First-principles data

With r2SCAN, we obtain for a rhombohedral Ag4CaSb2(10-11) slab (R-3m, No. 166) (top layer a half-occupied layer of Ca, then Ag) an outer atoms move out from slab middle (Ca) of -0.35 Å.